Compound; Space group; Theory; Average volume per atom [Å^3/atom]
intermetallic Pd₅Pb₃; #51; DFT (r2SCAN); 19.0